Formula	Theory	Work of separation [J/m²]	Shortest distance across [Å]	Contact potential [eV]
ThP(100) [Fm-3m] on top of Rh(100) [Fm-3m], coincidence cell 2	r2SCAN+rVV10	3.64	2.34	-2.20
TaS3(10-2) [P2_1/m] on top of TmIn3(100) [Pm-3m]	r2SCAN+rVV10	0.963	2.63	1.69